Calculated properties

Task: estimate the DFT (r2SCAN) result for Ag$_3$SSe$_3$Ta (space group R3m) ((11-20) biaxial strain, ε = +2%).
Answer: hole mass (harmonic mean over directions) 0.724 m_e, energy relative to the unstrained cell 2.586 meV/atom and mean in-plane stress, positive in tension 0.712 GPa

Q: What does DFT (PBEsol) give for orthoenstatite-type magnesium metagermanate ((001) biaxial strain, ε = -0.75%) (remark: doubtful)?
A: The hole mass (harmonic mean over directions) is 6.134 m_e.

Q: What does r2SCAN+SOC give for HLuO (space group R-3m)?
A: The hole mass (harmonic mean over directions) is 0.824 m_e.

Task: estimate the SCAN result for Mg2CuAlS4 (space group I-42m) (remark: doubtful).
Answer: hole mass (harmonic mean over directions) 1.804 m_e

Q: What does DFT (PBEsol) give for ordered Ga$_{0.25}$Sc$_{0.25}$Al$_{0.5}$N (space group I-4m2)?
A: The hole mass (harmonic mean over directions) is 0.431 m_e.

Q: What does DFT (r2SCAN) give for Ga4AlP5 (space group R3m)?
A: The hole mass (harmonic mean over directions) is 0.252 m_e.

Task: estimate the vdW-DF-cx result for ordered K$_{0.25}$Li$_{0.75}$TaO$_3$ (space group Im-3) (remark: doubtful).
Answer: hole mass (harmonic mean over directions) 2.241 m_e

Q: What does optB88-vdW give for O$_6$Si$_2$Ti (space group C222) (5 GPa) (remark: doubtful)?
A: The hole mass (harmonic mean over directions) is 1.931 m_e.

Q: What does PBEsol+D3(BJ) give for AsInS (space group C2/m)?
A: The hole mass (harmonic mean over directions) is 0.906 m_e.

Q: What does DFT (r2SCAN) give for Cl$_6$Cs$_2$KMo (space group Fm-3m)?
A: The hole mass (harmonic mean over directions) is 3.435 m_e, the shear modulus (Hill average) is 10.36 GPa, the Young's modulus (Hill average) is 26.73 GPa, the elastic constant C11 is 50.19 GPa, the elastic constant C12 is 6.70 GPa and the elastic constant C44 is 5.99 GPa.

Task: estimate the r2SCAN+D3(BJ) result for C8H2F4O4 (space group C2/m) (at 4.5 GPa).
Answer: hole mass (harmonic mean over directions) 3.929 m_e

Q: What does BEEF-vdW give for BiLiO$_6$Sc$_2$ (space group R3) ((0001) biaxial strain, ε = -0.75%) (remark: doubtful)?
A: The hole mass (harmonic mean over directions) is 2.199 m_e.

Task: estimate the DFT (r2SCAN) result for MnO$_3$Pt (space group R-3) (remark: doubtful).
Answer: hole mass (harmonic mean over directions) 2.576 m_e

Q: What does DFT (PBEsol) give for F$_6$Rb$_3$Sb (space group R3) ((0001) biaxial strain, ε = -2%) (remark: doubtful)?
A: The hole mass (harmonic mean over directions) is 4.639 m_e.

Task: estimate the DFT (LDA) result for silicon monotelluride (space group Cmc2$_1$) (remark: doubtful: the gap is so narrow that the bands may be inverted).
Answer: hole mass (harmonic mean over directions) 0.439 m_e

Q: What does DFT (LDA) give for Ag$_2$CdSSe$_3$Si (space group Cm)?
A: The hole mass (harmonic mean over directions) is 0.662 m_e.

Task: estimate the DFT (LDA) result for OSeSn (space group P3$_1$).
Answer: hole mass (harmonic mean over directions) 1.259 m_e

Q: What does DFT (PBEsol) give for sodium gallate (space group R-3m) (remark: doubtful)?
A: The hole mass (harmonic mean over directions) is 1.259 m_e.

Q: What does mBEEF give for C$_{10}$H$_8$ClN$_3$ (space group P-1) (remark: doubtful)?
A: The hole mass (harmonic mean over directions) is 4.486 m_e.

Q: What does DFT (LDA) give for ordered Hg$_{0.4}$Zn$_{0.6}$S (space group R3m)?
A: The hole mass (harmonic mean over directions) is 0.219 m_e.

Q: What does DFT (r2SCAN) give for HfO$_6$TiZr (space group I4mm) (remark: doubtful)?
A: The hole mass (harmonic mean over directions) is 0.649 m_e.

Q: What does DFT (r2SCAN) give for Al$_3$O$_{14}$Si$_2$TaZn$_3$ (space group P321) (remark: doubtful)?
A: The hole mass (harmonic mean over directions) is 5.686 m_e.

Task: estimate the r2SCAN+D3(BJ)-ATM result for Li$_{10}$O$_9$Zn$_4$ (space group P4$_2$/nmc).
Answer: hole mass (harmonic mean over directions) 2.062 m_e

Q: What does DFT (r2SCAN) give for Ag2CdGeS3Te (space group Pm)?
A: The hole mass (harmonic mean over directions) is 0.714 m_e and the energy relative to the Cm order is 3.802 meV/atom.

Q: What does DFT (r2SCAN) give for BiLaO$_6$Sc$_2$ (space group Pmn2$_1$)?
A: The hole mass (harmonic mean over directions) is 2.187 m_e.

Task: estimate the DFT (LDA) result for C$_3$H$_9$ClGe (space group P2$_1$/m) (4 GPa).
Answer: hole mass (harmonic mean over directions) 1.365 m_e

Task: estimate the DFT (PBEsol) result for Ga$_3$N$_8$Y$_5$ (space group C222) (at the lattice parameters of Sc$_5$Ga$_3$N$_8$) (remark: doubtful).
Answer: hole mass (harmonic mean over directions) 0.385 m_e

Q: What does DFT (r2SCAN) give for ordered Cd$_{0.6}$Zn$_{0.4}$Se$_{0.4}$Te$_{0.6}$ (space group Imm2)?
A: The hole mass (harmonic mean over directions) is 0.237 m_e.

Task: estimate the DFT (r2SCAN) result for ordered Mg$_{0.5}$Zn$_{0.5}$Se (space group R3m) ((10-10) biaxial strain, ε = +2.4%).
Answer: hole mass (harmonic mean over directions) 0.409 m_e, energy relative to the unstrained cell 8.189 meV/atom and mean in-plane stress, positive in tension 2.201 GPa

Task: estimate the TASK result for C$_8$H$_6$S$_2$ (space group P2$_1$/c) (remark: doubtful).
Answer: hole mass (harmonic mean over directions) 5.373 m_e

Q: What does GLLB-SC give for Ga8P7Sb (space group I-42m)?
A: The hole mass (harmonic mean over directions) is 0.221 m_e.

Task: estimate the TM result for AlMg$_2$O$_6$V (space group R3).
Answer: hole mass (harmonic mean over directions) 1.361 m_e